{"formula": "SiH2I2_ads → SiH2I_ads + I_ads on silicon-terminated NbSi2(10-12)", "xc": "rev-vdW-DF2", "remark": "this method missed its lab check; it probably has a faster way to split", "saddle-point energy with respect to the gaseous reactant [eV]": -1.55}
{"formula": "the reaction Al(acac)I2* → Al(acac)I* + I* on Al/Rh-terminated RhAl(110)", "case": "acac: acetylacetonate", "xc": "optB88-vdW//rev-vdW-DF2", "remark": "the same calculation in rev-vdW-DF2 missed its lab check; the barrier may be too low, as DFT didn't follow the whole path", "saddle-point energy with respect to the gaseous reactant [eV]": -2.88}
{"formula": "*Al(CH3)3 decomposition to *Al(CH3)2 + *CH3 over the Al-terminated (001) facet of θ-phase CuAl2 with acetylacetonate (acac) preadsorbed at 1.6 nm⁻²", "case": "1.83 nm² cell, acac: acetylacetonate", "xc": "optB88-vdW//rev-vdW-DF2", "remark": "the same calculation in rev-vdW-DF2 missed its lab check on clean surfaces' barriers", "saddle-point energy with respect to the gaseous reactant [eV]": -0.72}
{"formula": "loss of one O atom from adsorbed MoO2Br2 to the Mo(110) surface, leaving MoOBr2* and O*, at a hydrogen precoverage of 5.3 atoms per nm²", "case": "slab area 1.12 × 10⁻¹⁴ cm² per cell", "xc": "RPBE//rev-vdW-DF2", "remark": "the barrier may be too high, as the path starts above the reactants' lowest state", "saddle-point energy with respect to the gaseous reactant [eV]": -2.60, "ΔEa,app (covered − clean), with gas-phase reference states [eV]": 0.37}
{"formula": "the reaction SiCl3I* → SiCl2I* + Cl* on Ru/Si-terminated CsCl-type RuSi(110)", "xc": "RPBE//rev-vdW-DF2", "remark": "only an estimate, as no saddle converged", "saddle-point energy with respect to the gaseous reactant [eV]": 0.88}
{"formula": "reaction Ru(EtCp)(dmpd)* → Ru(cyclo[C(CHCH3)CHCHCHCH])(dmpd)* + H* on Ru(0001) precovered with 0.6 dmpd per nm²", "case": "1.59 nm² cell, dmpd: 2,4-dimethylpentadienyl", "xc": "rev-vdW-DF2", "remark": "this method missed its lab check on clean surfaces' barriers; any barrier to entering the layer is left out", "saddle-point energy with respect to the gaseous reactant [eV]": -0.91}
{"formula": "the reaction HCN* → CN* + H* on Si-terminated tetragonal MoSi2(112)", "xc": "optB88-vdW//rev-vdW-DF2", "remark": "the same calculation in rev-vdW-DF2 missed its lab check", "saddle-point energy with respect to the gaseous reactant [eV]": -0.25}
{"formula": "the reaction N2H4* → NH2NH* + H* on Ir(111) precovered with 7.8 F per nm²", "case": "1.03 nm² cell", "xc": "rev-vdW-DF2", "remark": "this method missed its lab check on clean surfaces' barriers; the barrier may be too high, as the path starts above the reactants' lowest state; any barrier to entering the layer is left out", "saddle-point energy with respect to the gaseous reactant [eV]": -2.10}
{"formula": "surface reaction SiI3CH2CHCH2* → SiI2CH2CHCH2* + I* on the Si-terminated IrSi(011) surface (axes b < a < c)", "xc": "RPBE//rev-vdW-DF2", "saddle-point energy with respect to the gaseous reactant [eV]": 0.70}
{"formula": "reaction AlH3(N(CH3)3)* → AlH2(N(CH3)3)* + H* on Al-terminated RuAl(100) precovered with 14.9 Al per nm²", "case": "slab area 1.07 × 10⁻¹⁴ cm² per cell", "xc": "rev-vdW-DF2", "remark": "this method missed its lab check on clean surfaces' barriers; the layer is metastable", "saddle-point energy with respect to the gaseous reactant [eV]": -0.95, "ΔEa,app (covered − clean), with gas-phase reference states [eV]": 0.28}
{"formula": "reaction Cu(hfac)2* → Cu(CF3C(O)CC(CF3)O)(hfac)* + H* on Cu(111)", "case": "hfac: hexafluoroacetylacetonate", "xc": "RPBE//rev-vdW-DF2", "remark": "the barrier may be too low, as DFT didn't follow the whole path", "saddle-point energy with respect to the gaseous reactant [eV]": 2.06}
{"formula": "the reaction SiCl3N(CH3)2* → SiCl2N(CH3)2* + Cl* on Si-terminated TaSi2(10-12)", "xc": "RPBE//rev-vdW-DF2", "saddle-point energy with respect to the gaseous reactant [eV]": 1.35}
{"formula": "the reaction SiClI3* → SiClI2* + I* on Si-terminated ZrSi2(021) (axes c < a < b)", "xc": "RPBE//rev-vdW-DF2", "remark": "the path may rise further; only an estimate, as no saddle converged; the top lies below the separated reactants or products", "saddle-point energy with respect to the gaseous reactant [eV]": 0.27}
{"formula": "I atom transfer from adsorbed SiH2I2 to the Si-terminated (112) surface of tetragonal WSi2, leaving SiH2I*", "xc": "RPBE//rev-vdW-DF2", "saddle-point energy with respect to the gaseous reactant [eV]": 0.51}
{"formula": "the reaction Ni(CO)4* → Ni(CO)3* + CO* on Al/Ni-terminated NiAl(110) precovered with 12.8 Al per nm²", "case": "0.94 nm² cell", "xc": "r2SCAN+rVV10//rev-vdW-DF2", "remark": "the same calculation in rev-vdW-DF2 missed its lab check on clean surfaces' barriers; the saddle has no imaginary mode on a rigid slab; the surface itself rearranges", "saddle-point energy with respect to the gaseous reactant [eV]": -0.16}
{"formula": "reaction Rh(acac)3* → Rh(CH3C(O)CHC(CH2)O)(acac)2* + H* on Rh(111) precovered with 7.6 H per nm²", "case": "1.57 nm² cell, acac: acetylacetonate", "xc": "optB88-vdW//rev-vdW-DF2", "remark": "the same calculation in rev-vdW-DF2 missed its lab check on clean surfaces' barriers; any barrier to entering the layer is left out", "saddle-point energy with respect to the gaseous reactant [eV]": -1.63}
{"formula": "Al(CH3CH(CH2)CH3)3 → Al(CH3CH(CH2)CH3)2 + CH3CH(CH2)CH3 (all species adsorbed, Al3Sc(111), Al/Sc termination)", "xc": "RPBE//rev-vdW-DF2", "saddle-point energy with respect to the gaseous reactant [eV]": 0.68}
{"formula": "elementary step SiI4* → SiI3* + I* on the Si-terminated (210) surface of TiSi (cell with b < c < a)", "xc": "r2SCAN+rVV10//rev-vdW-DF2", "remark": "the same calculation in rev-vdW-DF2 missed its lab check; it probably has a faster way to split", "saddle-point energy with respect to the gaseous reactant [eV]": -2.56}
{"formula": "dissociation of adsorbed CH3CH2CH3 into adsorbed CH3CH2CH2 and an adsorbed H atom on Ni-terminated δ-Ni2Si(100) (axes b < a < c)", "xc": "RPBE//rev-vdW-DF2", "saddle-point energy with respect to the gaseous reactant [eV]": 1.08}
{"formula": "decomposition of SiH4* to SiH3* + H* on the Co/Si termination of CoSi(100) in the presence of preadsorbed cobalt (20.5 atoms/nm²)", "case": "slab area 1.17 × 10⁻¹⁴ cm² per cell", "xc": "rev-vdW-DF2", "remark": "this method missed its lab check on clean surfaces' barriers; the barrier may be too low, as DFT didn't follow the whole path", "saddle-point energy with respect to the gaseous reactant [eV]": -1.69}
{"formula": "the reaction Al(CH3CH(CH2)CH3)I2* → Al(CH3CH(CH2)CH3)I* + I* on Al-terminated Al3Ti(110)", "xc": "r2SCAN+rVV10//rev-vdW-DF2", "remark": "the same calculation in rev-vdW-DF2 missed its lab check", "saddle-point energy with respect to the gaseous reactant [eV]": -2.15}
{"formula": "SiBrCl3_ads → SiCl3_ads + Br_ads on silicon-terminated TiSi2(111) with the C54 structure", "xc": "RPBE//rev-vdW-DF2", "saddle-point energy with respect to the gaseous reactant [eV]": 0.94}